First-principles data

With r2SCAN+rVV10, we obtain for HCl/In2O3(111) (bixbyite phase, coverage 0.6 nm⁻², clean starting surface) (1.78 nm² cell) a mean QTAIM (Bader) atomic charge in the starting surface, surface O subsequently bonded to 1 added H of -1.24 e, a mean atoms-in-molecules (AIM) Bader charge after the modification for surface O having 1 added H in its coordination shell of -1.26 e, a mean d(O–In) of intact back bonds, pre-modification, surface O receiving 1 added H of 2.138 angstrom and an average backbond length to In after the modification for surface O bound to 1 of the added H (intact backbonds only) of 2.301 angstrom.
Calculations on an O atom (bonded to 3 In and 1 Zn; 2.73 Å from the defect) at interstitial H (charge -1; as H on metal; nearest metals In at 1.7 Å, Zn at 2.3 Å, Ga at 3.0 Å, In at 3.4 Å and In at 3.4 Å) in amorphous In-Ga-Zn-O (In:Ga:Zn = 2:1:1) with r2SCAN (remark: not checked against measurements; a learned potential made the glass; usually not the lowest form at this charge; without the cell's charged background, about 0.2 eV higher per unit of positive charge; with the core hole its sign may differ) yield an initial-state O 1s core-level binding energy shift relative to the O average in the defect-free film of -0.24 eV and an O 1s binding energy shift in the initial-state approximation, relative to the same atom without the defect of -0.12 eV.
Calculations on interstitial P in zinc-blende GeSi (F-43m) with HSE06 yield a minimum P–Si interatomic distance in charge state +1 of 2.32 angstrom, a minimum P–Si interatomic distance in charge state 0 of 2.18 angstrom and a minimum P–Si interatomic distance in charge state -1 of 2.12 angstrom.
With r2SCAN on HSE06 geometries, we obtain for interstitial H next to a B-for-Si substitution in α-quartz silica (charge -1, spin 1/2, about C1 symmetry, nucleus: B with 4 O at 1.46 to 1.47 Å, part of the defect, 2.69 Å from the atom with the most spin) (remark: this charge is never the stable one) a ¹¹B nuclear quadrupole coupling eQV_zz/h of 0.15 MHz and an integrated spin magnetization in the atom's Voronoi volume of 0.000 electrons.
Calculations on Ca-doped tetragonal (P42/nmc) Hf0.5Zr0.5O2 with Ca on 9.38% of cation sites and compensating vacancies on 4.69% of O sites (stress-free, one quasi-random Zr15Hf14Ca3O61 cell) with r2SCAN (remark: not checked against measurements; the tetragonal cell is distorted, and is tetragonal only on average; nearer to cubic than to tetragonal) yield an average high-frequency dielectric constant ε_∞ of 4.71.
Calculations on a N-for-Si substitution in hexagonal molybdenum disilicide with HSE06 (remark: this charge state isn't settled) yield a minimum N–Si interatomic distance in charge state -1 of 1.71 angstrom, an off-center displacement of N (charge state -1) of 1.21 angstrom, a minimum N–Si interatomic distance in charge state -3 of 1.72 angstrom, an off-center displacement of N (charge state -3) of 1.81 angstrom, a minimum N–Si interatomic distance in charge state -5 of 1.73 angstrom and an off-center displacement of N (charge state -5) of 1.74 angstrom.
Calculations on the gas-phase reaction HfCl3(OiPr) → HfCl3 + OiPr with a collision-limit estimate on r2SCAN-D4//PBE0-D3(BJ) (remark: not checked against measurements) yield a log10 of the upper limit to the high-pressure-limit rate constant (s⁻¹) at 200 °C of -37.1, a log10 of the upper limit to the high-pressure-limit rate constant (s⁻¹) at 300 °C of -27.3 and a log10 of the upper limit to the high-pressure-limit rate constant (s⁻¹) at 400 °C of -20.5.
With PBEsol on r2SCAN geometries, we obtain for one impact of a neutral 25 eV Ar atom on Si(100)-(2×1), with one F on each dimer atom (incident along the normal, aimed at a point 0.1 Å from the highest atom, which is F, on a line that passes 0.11 Å from F 1.5 Å above the top and 0.60 Å from Si at the top, slab at 0 K) (remark: not checked against measurements; one trajectory, not a mean) an energy of the relaxed post-impact slab and all outgoing species at rest, relative to the initial slab plus the isolated projectile of 2.77 eV.
Calculations on the reaction RuCp2 → C10H9Ru* + H* (by C-H scission, on the surface's metal atoms; RuCp2 = bis(cyclopentadienyl)ruthenium) at a full inhibitor layer of bis(dimethylamino)dimethylsilane (bound by SiMe2(NMe2)2 → SiC4H12N* + C2H6N*; 1.1 per nm²), less one molecule per cell, on clean TiN(100) surface (1.78 nm² cell, gas at 10 Pa) with transition-state theory on optB88-vdW//r2SCAN+rVV10 (remark: not checked against measurements; an unconfirmed saddle; assumes that the H is carried off; other bonds change too; with estimated vibrations) yield a log10 of net reaction events per site per second at 150 °C, disregarding competing reactions of -0.4, a log10 of net reaction events per site per second at 250 °C, disregarding competing reactions of -0.3 and a log10 of net reaction events per site per second at 350 °C, disregarding competing reactions of -0.1.
With r2SCAN+rVV10, we obtain for the etch step (*N)2(*NH)Si(SH) + HF(g) + H2O(g) → (*N)2(*NH)SiF + H2O(g) + H2S(g) (HF replacing SH, with H2O as the proton's relay) on β-Si3N4(0001) surface with 6.0 NH2 groups and 6.0 NH groups per nm² (1.50 nm² cell) a top of the slab's occupied states relative to vacuum at the end of the step, with any evolved gas removed of -4.42 eV, a vacuum-referenced energy of the slab's lowest unoccupied state after reaction and desorption of any volatile product of -0.57 eV and a post-reaction outward dipole of the simulation cell minus that of the pre-reaction surface (any gas-phase product excluded) of 0.11 e Å.
With r2SCAN with HSE06 band edges, we obtain for Br on O's site in α-NbO2 (I41/a) (on the 16f site with 3 Nb neighbours at a mean 2.04 Å, in the growth that favours it most, with chemical potentials relative to the elements of -1.28 eV for Br and -3.82 eV for O) (remark: a lower state may be missing; not converged with the cell's size; not checked against measurements) an E_f(q = +1, E_F = E_VBM) of 2.07 eV and a defect formation energy at mid-gap of 2.82 eV.
With transition-state theory on optB88-vdW//r2SCAN+rVV10, we obtain for tricarbonyl(1,3-cyclohexadiene)ruthenium adsorbed on a full inhibitor layer of ethanol (bound by EtOH → C2H5O* + ½ H2; 5.7 per nm²) on Ru (0001), bare (1.57 nm² cell, gas at 10 Pa) (remark: not checked against measurements; it binds more strongly between the inhibitors; rates may be too high at low temperature; with estimated vibrations) a log10 θ_eq of the intact molecule at 250 °C, neglecting reactions of -9.1.
With PBEsol, we obtain for wurtzite GaN with Ge on 12.5% of the cation sites and compensating vacancies on 4.17% of the cation sites (stress-free, one quasi-random Ga40Ge6N48 cell, single domain) (remark: not checked against measurements) an elastic stiffness coefficient c11 (Voigt notation) of 317 GPa, an elastic stiffness coefficient c12 (Voigt notation) of 115 GPa, an elastic stiffness coefficient c13 (Voigt notation) of 84 GPa, an elastic stiffness coefficient c33 (Voigt notation) of 349 GPa and an elastic stiffness coefficient c44 (Voigt notation) of 85 GPa.
With r2SCAN, we obtain for missing O atom near the interface of amorphous HfO2 with amorphous InGaZn4O7 (1.0 Å into the amorphous HfO2 from interface 1, total charge 0, reaction: the O vacancy + H2 → 2 H on its cations) (remark: one path at one site in one model; not checked against measurements) a forward activation energy of 0.07 eV, an E_a,rev of 1.57 eV and a reaction energy (negative = exothermic) of -1.50 eV.
With PBEsol + Boltzmann transport with a constant mean free path, we obtain for TaRhGe (Pnma) (r2SCAN structure, axes b < a < c) (remark: the same calculation in r2SCAN missed its lab check; the mean Hall coefficient's sign depends on the scattering that is assumed) an initial slope dρ_H/dB of the ordinary Hall resistivity for B ∥ a at 295 K (negative if electron-like) of 20.2 ×10⁻¹⁰ m³/C, an ordinary Hall coefficient for B ∥ b and ω_cτ ≪ 1 at 295 K (R_H < 0 for electrons) of 20.1 ×10⁻¹⁰ m³/C, an ordinary Hall coefficient R_0 in the low-field limit (T = 295 K, H ∥ c, negative for electrons) of -3.93 ×10⁻¹⁰ m³/C and an ordinary R_H at 295 K (low-field limit, directional average, negative if electron-like) of 12.1 ×10⁻¹⁰ m³/C.
With ωB97M-V/SMD//B3LYP-D4, we obtain for the H2O + SiH(SiH3)(OSiH3)2 reaction yielding SiH(OH)(OSiH3)2 + SiH4 in water (undissociated molecules at 1 mol/L in pure water, no explicit solvent) (remark: checked against only a few measurements) a Δ_rG(25 °C) of -132.9 kJ/mol and an electronic energy change of the reaction of -119.0 kJ/mol.